Within binary-encounter-Bethe (BEB) theory on Hartree-Fock orbitals with an ωB97M-V threshold, gaseous Ni(CO)(PH3) (name: carbonyl(phosphine)nickel) (remark: not checked against measurements; its ionization threshold is unsure; Hartree-Fock's electronic state may differ from DFT's) is found to have a total electron-impact ionization cross section at 50 eV of 9.72 Å², a total electron-impact ionization cross section at 70 eV of 10.6 Å², a total electron-impact ionization cross section at 100 eV of 10.8 Å², a total electron-impact ionization cross section at 200 eV of 9.39 Å², a total electron-impact ionization cross section at 500 eV of 6.12 Å² and a total electron-impact ionization cross section at 1000 eV of 3.91 Å².
the gas-phase dissociation AsMe2 → AsMe + CH3 was studied in PBE0-D3(BJ)//ωB97X-D3(BJ) (remark: not checked against measurements), where its bond dissociation energy at 0 K equals 2.53 eV.
the reaction of adsorbed Nb(CH3O)2 with adsorbed H to form adsorbed Nb(CH3O) and adsorbed CH3OH on the Si-terminated (10-12) facet of NbSi2 was studied in optB88-vdW//rev-vdW-DF2 (remark: the same calculation in rev-vdW-DF2 missed its lab check; a lower path, on which other bonds change too, may exist; only an estimate, as no saddle converged), where its activation barrier from the separately adsorbed reactants equals 1.93 eV.
Within DFT-r2SCAN, an O vacancy holding one H (charge +1) in amorphous indium zinc oxide with an atomic In:Zn ratio of 1:5 (remark: not checked against measurements; a learned potential made the glass; without the cell's charged background, about 0.2 eV higher per unit of positive charge; with the core hole its sign may differ; some sites include a lasting rearrangement of the glass) is found to have an initial-state O 1s binding-energy shift (averaged over the O within 4 Å of the defect, relative to the same atoms without it, mean over 6 sites) of 0.01 eV, an initial-state O 1s binding-energy shift (averaged over the O within 4 Å of the defect, relative to the same atoms without it, lowest of 6 sites) of -0.21 eV and an initial-state O 1s binding-energy shift (averaged over the O within 4 Å of the defect, relative to the same atoms without it, highest of 6 sites) of 0.18 eV.
adsorbed SiFI2 on Si-terminated tetragonal MoSi2(112) was studied in rev-vdW-DF2, where its shortest bond from adsorbate Si to surface Mo equals 2.45 Å, its shortest bond from adsorbate Si to surface Si equals 2.79 Å, its shortest bond from adsorbate I to surface Si equals 2.76 Å, its F-Si bond length within the adsorbate equals 1.62 Å and its longest Si-I bond length within the adsorbate equals 2.70 Å.
Within LAK on r²SCAN geometries, an In atom (neighbours O at 2.06, 2.09 and 2.19 Å; nearest metal In at 3.02 Å; 2.47 Å from the defect) with the most spin in its sphere at an O vacancy holding one H (charge 0; as H on metal; the missing O was bonded to 2 In and 2 Zn; nearest metals Zn at 1.9 Å, In at 2.0 Å, In at 2.5 Å, Zn at 2.8 Å and In at 3.5 Å) in amorphous InGaZnO4 (cooled at 270 K/ps) (remark: a learned potential made the glass; this form is never the stable one in HSE06) is found to have a net s spin on the atom (in its PAW sphere) of 0.153 electrons, a net p spin on the atom (in its PAW sphere) of 0.107 electrons and a net d spin on the atom (in its PAW sphere) of 0.000 electrons.
the dissociation step MoO(NH)(OH)Cl2(ad) → MoO(OH)Cl2(ad) + NH(ad) on β-Mo2N(001) with mixed Mo/N termination was studied in optB88-vdW//rev-vdW-DF2 (remark: the same calculation in rev-vdW-DF2 missed its lab check; a lower path, on which other bonds change too, may exist; a much lower path may exist), where its activation barrier from the adsorbed reactant equals 1.44 eV.
(001) surface of hydroxylated monoclinic HfO2, 7.6 bridging OH groups per nm², following adsorption of 5.7 HF per nm² (1.05 nm² cell) was studied in r²SCAN+rVV10 (remark: a rebuilt layer, which a real surface needn't reach; from a provisional projection), where its mean H-O ICOHP (added H bonded to 1 O) equals -9.21 eV and its mean H-O bond order ICOBI (added H bonded to 1 O) equals 0.74.
Within r²SCAN-D4/SMD//B3LYP-D4, the reaction in water in which HO2⁻ retains its O–O bond while cleaving the Ta–O bond of a TaO(OH)2-OTaO(OH)2 cluster used to model Ta2O5 (3 further explicit waters, etchant at 1 mol/L, a path on which the metal first binds the new group) (remark: this method missed its lab check; includes the metal's uptake of water; the metal may hold too few waters; forms with a further bridge, which can be much lower, were left out) is found to have a Gibbs energy of the reactant complex relative to the separated reactants (25 °C) of -85.6 kJ/mol, a Gibbs energy of the first intermediate relative to the separated reactants (with the bond whole and a new group other than water on the metal, 25 °C) of -113.9 kJ/mol, a Gibbs energy of the second intermediate relative to the separated reactants (with the bond whole and a new group other than water on the metal, 25 °C) of -108.8 kJ/mol, a Gibbs energy of the third transition state relative to the separated reactants (Ta-O forms and 2 H transfers, 25 °C) of -117.5 kJ/mol, a Gibbs energy of the third intermediate relative to the separated reactants (with the bond whole and a new group other than water on the metal, 25 °C) of -145.8 kJ/mol and a Gibbs energy of the product complex relative to the separated reactants (25 °C) of -89.3 kJ/mol.
A Zn atom (neighbours O at 1.91, 1.97, 1.97 and 2.06 Å; H at 1.80 Å; nearest metal Ga at 2.93 Å; 1.8 Å from the defect) at interstitial H (charge 0; as H on metal; nearest metals Zn at 1.8 Å, Zn at 1.9 Å, In at 2.0 Å, Zn at 2.4 Å and Ga at 3.2 Å) in amorphous In-Ga-Zn-O (In:Ga:Zn = 2:1:1) was studied in LAK on r²SCAN geometries (remark: a learned potential made the glass; the isotropic part lacks core polarization; this form is never the stable one in HSE06), where its isotropic ⁶⁷Zn hyperfine coupling equals -26.5 MHz, its principal ⁶⁷Zn hyperfine value (smallest in size) equals -11.4 MHz, its principal ⁶⁷Zn hyperfine value (middle in size) equals -28.7 MHz and its principal ⁶⁷Zn hyperfine value (largest in size) equals -39.4 MHz.
Within rev-vdW-DF2, Si(OEt)4 adsorbed on bare RuAl(110) (coverage 1.00 per nm², intact) (remark: at best metastable, as a reacted form is lower in r2SCAN+rVV10) is found to have a shortest bond from adsorbate Si to surface Ru of 2.40 Å.
Within r²SCAN+rVV10, the band of the Al-N stretch of NH2 bonded to Al (mixed with the motion of the slab's own bonds; wag of NH2 bonded to Al; the lower in wavenumber of 2 such; 11 modes per cell) on AlN(0001) surface with 75% of the surface Al sites terminated by NH2 and 25% by NH3 (1.0 nm² cell) (remark: the slab has an unscreened polarization field) is found to have a harmonic wavenumber of the band's lowest mode of 639 cm-1, a harmonic wavenumber of the band's highest mode of 681 cm-1, a harmonic wavenumber (as seen by a field normal to the surface) of 678 cm-1 and a harmonic wavenumber (as seen by a field parallel to the surface) of 651 cm-1.